{"formula": "PbNbO3", "sg": "Pm-3m", "xc": "HSE12s", "density of states within about 0.4 eV of the Fermi energy [states/eV per atom]": 0.278}
{"formula": "Li2ClBr", "sg": "I-42d", "xc": "HSE", "computed widest gap in the density of states around E_F [eV]": 6.566, "computed highest occupied to lowest unoccupied eigenvalue gap [eV]": 6.566}
{"formula": "La3NiSi3", "sg": "Imm2", "case": "(010) surface, 8.7 Å film", "xc": "GGA-PBEsol", "surface formation energy [J m-2]": 1.39}
{"formula": "NiAuSn6", "sg": "R-3", "xc": "GGA-PBEsol", "bulk elastic modulus [GPa]": 71}